Computed values

barium aluminum niobate (Ba2AlNbO6) [Fm-3m, No. 225], cell parameters taken from Ba2AlBiO6
functional: r2SCAN
frequency of the lowest Γ-point optical mode (negative values denote imaginary frequencies): 125.7 1/cm